| formula | symmetry | case | functional | remark | result |
|---|---|---|---|---|---|
| Ag2GaBS4 (100) surface | I-4, #82 | 11.0 Å thick film | PET-MAD-S 1.6 (machine-learned potential) | - | surface energy γ 0.7 J/m^2 |
| intermetallic TaRuAu (110) surface | I4mm, #107 | 4.7 Å thick film | r2SCAN | - | average nearest-neighbor distance ⟨dNN⟩ 2.508 Å; distance between the top and bottom atomic planes of the slab 2.595 Å; minimum nearest-neighbour distance 2.367 Å |
| LaTaN2O (010) surface | P21/m, #11 | 5.8 Å thick film | HSE06 | - | average nearest-neighbor distance ⟨dNN⟩ 1.990 Å; distance between the top and bottom atomic planes of the slab 4.185 Å; minimum nearest-neighbour distance 1.816 Å |
| K2VBr6 (potassium vanadium bromide) | - | thin (111)-oriented layer, roughly 12 angstroms thick, using the ordered phase's crystallographic axes, outermost potassium atoms replaced by cesium | r2SCAN | - | net magnetization 0.1 μ_B/atom |
| YIr3B2 | P6/mmm | - | BEEF-vdW | - | elastic stiffness c33 346.2 GPa; elastic stiffness c44 123.0 GPa; polycrystalline Poisson's ratio ν (Hill average) 0.271; polycrystalline P-wave velocity 5.452 km/s; S-wave velocity of the polycrystalline material 3.055 km/s; Debye temperature from elastic constants 423.6 K |
| intermetallic W8Mo | I4/mmm, #139 | - | PBEsol | without LO-TO splitting | highest phonon wavenumber at q = 0 (without LO–TO splitting) 238 cm^-1 |
| MnFe3Te4 (manganese iron telluride) | P-43m, #215 | - | AM05 | not the ground state | net magnetization 0.8 μ_B/atom |
| Cd2OSe (100) surface | Pnma, #62 | 15.0 Å thick film | PBEsol | - | work function φ 5.0 eV |
| ScIBr | P21/m | Se substituting for Br, 1 in 8 | HSE06+D3(BJ) | doubtful: the cells may differ in a second way, such as a distortion that only some of them made, so their differences needn't come from the stated change | substitutional energy -0.8 eV |
| Hf5Bi4 | I4/m | (001) surface, 7.6 Å film | HSE06 | doubtful: it includes the strain energy of another functional's geometry | surface energy γ 1.2 J/m^2 |
| LiNbO3-type nickel(II) titanate | - | substitutional N on the O site, site fraction 1/24 | r2SCAN | not the ground state | total spin moment ms of the cell 15 μ_B; largest local magnetic moment (spin contribution) 1.649 μ_B |
| ordered MoS1.5Se0.5 | P-6m2, #187 | substitutional Br on the S site (site 3 of 3), site fraction 1/18 | rVV10 | doubtful: the moment doesn't fit the electron count, so bands are partly filled on this k-mesh | total spin moment ms of the cell 0.520 μ_B; largest local magnetic moment (spin contribution) 0.109 μ_B |
| intermetallic ScAuAl | P-62c, #190 | substitutional Zn on the Au site (next to 6 Al and 3 Sc), site fraction 1/12 | HSE06 | - | substitutional energy 1.1 eV |
| CrIr3 | Pm-3m | Ge substituting for Cr, 1 in 8 | r2SCAN | doubtful | total spin moment ms of the cell 9.074 μ_B |
| HfMnO4 (hafnium manganese oxide) | P2/c, #13 | (010) facet, 5.1 Å thick film | HISS | not the ground state | ionization potential (IP) 9.2 eV |
| B-V2O5 | C2/c | Rh substituting for V, 1 in 8 | r2SCAN | - | substitutional energy 7.0 eV |
| Ti2As (titanium arsenide) | P31m, #157 | - | HSE06 | - | DOS within ~0.4 eV of EF 0.747 states/eV per atom |
| intermetallic Mg7Au | Fm-3m, #225 | substitutional Pb on the Mg site (next to 12 Mg), site fraction 1/56 | rev-vdW-DF2 | doubtful | DOS within ~0.4 eV of EF 0.430 states/eV per atom |
| InSiCN | P3m1, #156 | - | r2SCAN | - | unit-cell parameter a 3.256 Å; c-axis length 5.494 Å; mass per unit volume 5.559 g/cm^3; average nearest-neighbor distance ⟨dNN⟩ 1.895 Å; mean In–neighbor distance (4 nearest neighbors) 2.144 Å |
| intermetallic Ta2WMo2 (010) surface | Fmm2, #42 | 9.1 Å thick film | PET-MAD-S 1.6 (machine-learned potential) | - | surface energy γ 2.8 J/m^2 |
| ordered Mg0.25Cd0.625Zn0.125S | Cm, #8 | neutral H interstitial defect, 32 atoms per supercell | HSE06 | - | calculated largest Eg near the Fermi energy 2.413 eV; calculated energy gap between occupied and unoccupied states 0.000 eV |
| EuRu2As2 (europium ruthenium arsenide) | I4/mmm, #139 | (101) facet, 3.9 Å thick film | PBEsol | - | calculated Eg 0.0 eV |
| intermetallic BaIrCu (100) surface | C2/m, #12 | 21.2 Å thick film | MS1 | - | calculated Eg 0.0 eV |
| Ti11Sb5 | C2 | neutral Ti-on-Sb antisite (site 2 of 2), 32-atom cell, Sb-rich | PBEsol | - | formation energy E_f 2.6 eV |